MACE-MPA-0 (machine-learned potential) run on Ti2CoPd [P4/mmm] finished: lowest ω_opt(Γ) (< 0 if imaginary) = 78.66 cm⁻¹